Simulation summary

K2ZrO2(O2) (P-1), no spin
functional: r²SCAN
shear modulus: 17.3 GPa
Young's modulus: 45.3 GPa

ScWC (Imma), (110) surface
functional: PBEsol
γ_surf: 1.99 J m-2

NbSe2 (P-62c), no spin
functional: r2SCAN+rVV10
calculated density: 6.04 g/cc
cohesive energy: 5.04 eV per atom
D(E_F): 0.697 per eV per atom
observed: NbSe2 (hexagonal, P63/mmc): density = 6.3 g/cm³ (298 K)

Ni2Au3Zn2Ga (P4/nmm)
functional: r²SCAN
net magnetic moment μ: 0.00 μB/atom

BaLaAu3 (Cmcm), (111) surface
functional: r²SCAN
γ_surf: 0.67 J m-2

K5Ba3Bi4Zr4O24 (P-43m)
functional: r²SCAN
net magnetic moment μ: 0.00 μB/atom

AgZn2AlS4 (I-42m), (110) surface
functional: r²SCAN
γ_surf: 0.55 J m-2

NaBiW2O8 (I-4)
functional: r²SCAN
net magnetic moment μ: 0.00 μB/atom

Ag2MgGeO4 (C2/m)
functional: QSGW with the vertex
fundamental gap from vertex-corrected quasiparticle self-consistent GW: 2.68 eV
minimum direct band gap from QSGW with vertex corrections: 3.06 eV

Bi8PdO8Br12 (C2/m)
functional: r2SCAN+rVV10
calculated density: 7.41 g/cc
formation energy ΔE_cp relative to the most competing phases: 43 meV per atom
cohesive energy: 3.33 eV per atom

Co2Fe3(BO3)5 (C2/c)
functional: r2SCAN+U
formation energy: -2.06 eV per atom

BeSi30N40 (Pm)
functional: r²SCAN
r2SCAN electronic dielectric constant: 4.17

V2CN (P6_3/mmc)
functional: a learned potential, on a structure that the potential relaxed and DFT didn't
mean atomic volume of the structure optimised with a machine-learned potential and not with DFT: 8.81 Å³ per atom
MLIP formation energy (MLIP-relaxed structure, no DFT relaxation): -0.796 eV per atom
machine-learned force field energy above the hull of competing phases (MLFF-optimised geometry, not optimised by DFT): 67 meV per atom

BaAg2SiTe4 (I222)
functional: HSE06 with spin-orbit coupling
calculated electronic band gap: 0.60 eV

Ga2Hf5N3 (R-3m)
functional: r²SCAN
V/N: 14.6 Å³ per atom

CoNi2CuGa6 (P3m1), (01-12) surface
functional: r²SCAN
remark: on the second side of (01−12), O next to Ga, H to Co and Ni
r²SCAN co-adsorption energy of adjacent H2O fragments: -0.66 eV

InGa3Sb4 (Pmn21)
functional: r2SCAN+rVV10
shear modulus: 31 GPa
Young's modulus: 78 GPa

Zr13Nb6C18O2 (R-3m), (0001) surface
functional: r²SCAN
γ_surf: 1.15 J m-2

Ru9Zn6GeSb8 (Fm-3m), (211) surface
functional: r2SCAN+rVV10
γ_surf: 1.89 J m-2

MnP-type NiSi, hydrogen interstitial
functional: r²SCAN
binding energy for single-H insertion: -1.09 eV
ΔV on adding one H atom: 2.4 Å3
change in total magnetization of the cell upon insertion of one H atom: 0.00 Bohr magnetons

AlVO3 (R-3), (01-12) surface
functional: r²SCAN
remark: on (01−12), C next to V, H to O
r²SCAN co-adsorption energy of adjacent CH4 fragments: 0.44 eV

RuTeS (P2_13), (100) surface
functional: r2SCAN+rVV10
γ_surf: 1.25 J m-2

SbO(SO4)F (P2_1/c)
functional: HSE06
calculated electronic band gap: 3.69 eV

Pa3O (Immm), (130) surface
functional: r²SCAN
γ_surf: 1.63 J m-2